{"formula": "PtSe", "sg": "P4_2/mmc", "xc": "HLE17", "density of states within about 0.4 eV of the Fermi level [states/eV per atom]": 0.383}
{"formula": "CdIn2SnO6", "sg": "R3", "case": "+1.5% strain applied along the [1-100] axis", "xc": "HSE06", "calculated band gap [eV]": 2.52}
{"formula": "Au6Sb3Te2Se", "sg": "Cm", "xc": "N12", "remark": "doubtful: it includes the strain energy of another functional's geometry", "energy of mixing from Au2SbTe and Au2SbSe in the R3m structure [meV/atom]": 2.376}
{"formula": "SrCdO2", "sg": "P3_121", "xc": "vdW-DF3-opt2", "volume [Å³/atom]": 18.0}
{"formula": "SrPdMnSi2", "sg": "F222", "xc": "HISS", "magnetic moment [μB/atom]": 0.86}
{"formula": "La3CoSn", "sg": "Pm-3m", "case": "ε_biax = -1.6% in the (111) plane", "xc": "SevenNet-l3i5 (machine-learned potential)", "remark": "without LO-TO splitting", "highest zone-center phonon [cm-1]": 154}
{"formula": "Sn3SeS5", "sg": "P3m1", "case": "ε_biax = -0.75% in the (0001) plane", "xc": "RS-DDH+SOC", "calculated smallest direct gap [eV]": 2.076}
{"formula": "SrAgO2", "sg": "C2/m", "case": "ε = +2.4% along [001], all other strain components zero", "xc": "HSE06", "calculated smallest direct gap [eV]": 1.703}
{"formula": "Lu3ZrO", "sg": "Pm-3m", "xc": "HSE06", "density of states within about 0.2 eV of the Fermi level [states/eV per atom]": 1.026}
{"formula": "LaSc3O6", "sg": "R-3", "xc": "PBEsol", "elastic constant C33 [GPa]": 188.3, "elastic constant C44 [GPa]": 50.12, "Poisson's ratio (Hill average)": 0.292, "longitudinal speed of sound in a polycrystal [km/s]": 7.120, "transverse speed of sound in a polycrystal [km/s]": 3.858, "elastic Debye temperature [K]": 534.5}
{"formula": "Sc2S3", "sg": "R-3", "xc": "HSE06", "calculated band gap [eV]": 2.44, "measured": "Sc2S3 (Fddd): band gap 2.8 eV"}
{"formula": "CrC", "sg": "Cmcm", "case": "in the CrB lattice", "xc": "PBEsol", "density of states within about 0.2 eV of the Fermi level [states/eV per atom]": 0.761, "mean Fermi velocity [10⁵ m/s]": 3.116}